Calculated properties

transition-state theory on optB88-vdW//r2SCAN+rVV10 gives the reaction BuPO3H2 → O2P(OH)Bu* + H* (by O-H scission; BuPO3H2 = butylphosphonic acid) on amorphous Ta₂O₅ film surface with an areal OH density of 4.7/nm² (surface cell area 1.27 nm², p = 10 Pa) (remark: r2SCAN+rVV10 missed its lab check on sticking probabilities; one patch of a glass that a learned potential made; the slab has a lower form; with estimated vibrations) a log10 k_fwd (k_fwd in s⁻¹, adsorbed reactant) at 250 °C of 11.0.